We ran r2SCAN + spin-orbit coupling on hole carriers in Ba2SrHf2O7 (space group I4/mmm, no. 139) and found that its S (900 K, doping 1e+18 cm⁻³) is 875 μV K⁻¹, its S (900 K, doping 1e+19 cm⁻³) is 676 μV K⁻¹, its S (900 K, doping 1e+20 cm⁻³) is 478 μV K⁻¹ and its S (900 K, doping 1e+21 cm⁻³) is 280 μV K⁻¹. When YBiFe2O6 (space group R3, no. 146) is calculated with r2SCAN+U, the root-mean-square displacement of oxygen along the c axis at 298 K is 0.090 Å and the O RMS displacement ⊥ c at 298 K is 0.081 Å. We ran DFT (r2SCAN) on potassium difluorodioxoiodate (space group Pca21, no. 29) and found that its high-frequency dielectric constant is 2.58, its ionic part of the relative permittivity is 3.62, its real part of the refractive index is 1.61, its optical birefringence is 0.061, its sub-gap reflectivity R is 0.054 and its α_el is 8.64 Å³ per formula unit. When it is measured, the refractive index is 1.554 (at 1064 nm, least principal value). When CaSn2S3 (space group P-3m1, no. 164) is calculated with DFT (r2SCAN) (remark: has imaginary modes), the largest imaginary phonon frequency is -51 cm^-1, the highest phonon frequency ω_max is 302 cm^-1 and the highest longitudinal-optic mode frequency at the Brillouin zone centre is 301 cm^-1. When Ag2CdSiS4 (space group Pmn21, no. 31) is calculated with DFT (r2SCAN) (remark: signs depend on the cell's orientation), the r33^ion is -1.45 pm/V, the r23^ion is 1.04 pm/V, the r51^ion is 1.10 pm/V, the r42^ion is 0.76 pm/V and the r13^ion is 0.82 pm/V. We ran r2SCAN + spin-orbit coupling on Zr3Ni3Sb4 (space group I-43d, no. 220) (remark: The undoped crystal's own electrons and holes change the coefficient by 10 μV/K or more up to 10¹⁹ per cm³ at 600 K and up to 10²⁰ at 900 K, and the second set's often at heavier doping and lower temperature too. Those values, of which some even have their sign reversed, hang on the gap, and on giving electrons and holes the same relaxation time. HSE06 gives these bands a gap of 0.55 eV) and found that its 300 K intrinsic carrier concentration is 4.6e+15 cm^-3, its 600 K intrinsic carrier concentration is 1.7e+18 cm^-3 and its 900 K intrinsic carrier concentration is 1.7e+19 cm^-3. We ran r2SCAN+U on Cu2CoF6 (space group C2/m) (remark: without LO-TO splitting) and found that its ω_max(Γ) is 620 cm^-1. When Zr 3d5/2 core electrons in strontium zirconium trioxide (space group P4/mbm, no. 127) is calculated with hybrid DFT (HSE06), the E_B measured from E_VBM is 177.51 eV. We ran DFT (r2SCAN) on CeHo3S6 (space group P21/m, no. 11) (absolute temperature 300 K) and found that its Λ_median of heat-carrying phonons is 39 nm, its median group velocity of heat-carrying phonons is 2.2 km s⁻¹ and its median phonon lifetime (heat-carrying modes) is 18 ps. We ran DFT (r2SCAN) on α-Cu2P2O7 (space group C2/c) and found that its c_v at 298 K is 0.600 J g⁻¹ K⁻¹. We ran DFT (r2SCAN) on Ca4InO5 (space group I4/m) (remark: has imaginary modes; may be too low, without LO-TO splitting) and found that its highest phonon frequency ω_max is 475 cm^-1. We ran r2SCAN+U on Sr4Fe4O11 (space group Cmmm, no. 65) and found that its root-mean-square displacement of Sr along one axis at 298 K is 0.081 Å, its root-mean-square displacement of Fe along one axis at 298 K is 0.060 Å and its root-mean-square displacement of O along one axis at 298 K is 0.087 Å. When Mg3WN3 (space group Cmcm, no. 63) is calculated with DFT (r2SCAN), the mean force-constant self-term for Mg is 147 N/m, the mean force-constant self-term for W is 338 N/m and the mean force-constant self-term for N is 240 N/m. We ran r2SCAN+rVV10 on Ba4SiAs4 (space group P-43n) and found that its mean force-constant self-term for Ba is 59 N/m, its mean force-constant self-term for Si is 167 N/m and its mean force-constant self-term for As is 85 N/m. We ran r2SCAN+U on MgCoSiO4 (space group Pnma) (at 300 K) and found that its frequency at 50% cumulative lattice thermal conductivity for 100 nm grains is 106 cm^-1 and its frequency at 90% cumulative lattice thermal conductivity for 100 nm grains is 265 cm^-1. When scandium orthoniobate (space group I41/a, no. 88) is calculated with hybrid DFT (HSE06), the high-frequency dielectric constant is 4.79, the real part of the refractive index is 2.19, the optical birefringence is 0.107, the sub-gap reflectivity R is 0.139 and the α_el is 8.74 Å³ per formula unit.